Simulation summary

amorphous Al2O3 between W(110) electrodes, Al atom (bonded to 5 O at 1.79 to 2.05 Å; 5.5 Å into the amorphous Al2O3 from the electrode's outer plane) in a stack / LAK ΔSCF on r2SCAN geometries (remark: atoms' shifts narrowly missed their lab check; one small model of the interface; the stack has a lower, rebuilt form; the oxide's binding energies are probably too high) / core-level Al 2p binding energy (from the Fermi level, calibrated to one measured line): 76.10 eV
amorphous HfO2 capacitor with Ti3AlC(001) electrodes, Al atom (bonded to 2 O at 1.82 to 1.84 Å and 4 Ti at 2.77 to 2.87 Å; in the electrode's outer plane) in a stack / LAK ΔSCF on r2SCAN geometries (remark: atoms' shifts narrowly missed their lab check; one small model of the interface; the stack's own moments are left out) / core-level Al 2p binding energy (from the Fermi level, calibrated to one measured line): 72.85 eV
TiN(001)/amorphous Al2O3/TiN(001) with an excess of 5.2 O atoms nm⁻², Al atom (bonded to 4 O at 1.73 to 1.79 Å; 5.0 Å into the amorphous Al2O3 from the electrode's outer plane) in a stack / PBEsol ΔSCF on r2SCAN geometries (remark: atoms' shifts narrowly missed their lab check; one small model of the interface; the stack has a lower, rebuilt form; the oxide's binding energies are probably too high) / core-level Al 2p binding energy (from the Fermi level, calibrated to one measured line): 75.00 eV
metal-insulator-metal stack of amorphous HfO2 and amorphous SiO2 with TiN(001) electrodes (oxygen excess of 1.7 nm⁻²), added Al atom (bonded to 5 O at 1.85 to 1.95 Å; 2.3 Å into the amorphous HfO2 from the electrode's outer plane) at Al on N's site (2.3 Å into the amorphous HfO2 from the electrode's outer plane) in a stack / PBEsol ΔSCF on r2SCAN geometries (remark: atoms' shifts narrowly missed their lab check; one small model of the interface; includes a wider rearrangement of the stack; atoms move off their sites; the oxide's binding energies are probably too high) / core-level Al 2p binding energy (from the Fermi level, calibrated to one measured line): 75.39 eV
TiN(001)/amorphous HfO2/TiN(001) with an excess of 5.2 O atoms nm⁻², added Al atom (bonded to 2 O at 1.77 to 1.81 Å and 2 N at 1.86 to 1.90 Å; 0.9 Å outside the electrode's outer plane) at Al on Ti's site (0.9 Å outside the electrode's outer plane) in a stack / LAK ΔSCF on r2SCAN geometries (remark: atoms' shifts narrowly missed their lab check; one small model of the interface; the stack has a lower, rebuilt form; includes a wider rearrangement of the stack; atoms move off their sites; the oxide's binding energies are probably too high) / core-level Al 2p binding energy (from the Fermi level, calibrated to one measured line): 73.49 eV
amorphous Al2O3 between Pt(111) electrodes, Al atom (bonded to 4 O at 1.75 to 1.81 Å; 5.4 Å into the amorphous Al2O3 from the electrode's outer plane) in a stack / LAK ΔSCF on r2SCAN geometries (remark: atoms' shifts narrowly missed their lab check; one small model of the interface; the oxide's binding energies are probably too high) / core-level Al 2p binding energy (from the Fermi level, calibrated to one measured line): 74.48 eV
TaN(001)/amorphous Al2O3/TaN(001) with an excess of 4.8 O atoms nm⁻², Al atom (bonded to 4 O at 1.74 to 1.82 Å; 3.0 Å into the amorphous Al2O3 from the electrode's outer plane) in a stack / PBEsol ΔSCF on r2SCAN geometries (remark: atoms' shifts narrowly missed their lab check; one small model of the interface; the stack has a lower, rebuilt form; the oxide's binding energies are probably too high) / core-level Al 2p binding energy (from the Fermi level, calibrated to one measured line): 75.56 eV